Simulation summary

Crystal, System, Method, Mg-C distance (bond that the reaction breaks) [Å], Mg-C Mayer bond order (bond that the reaction breaks), Al-H distance (bond that the reaction breaks) [Å], Al-H Mayer bond order (bond that the reaction breaks), Mg-H distance (bond that the reaction forms) [Å], Mg-H Mayer bond order (bond that the reaction forms)
intermediate of the gas-phase ligand exchange MgCp2 + AlH3 → MgHCp + AlH2Cp, "singlet spin state, old bonds retained alongside the new", ωB97X-D3(BJ), 2.36, 0.74, 1.65, 0.53, 1.80, 0.41